Calculated properties

Formula	Theory	Energy change from the start [eV]
In2O3: In2O3 with 2 F and 1 H added, in charge state −1, structure 7700da	PBEsol	-0.41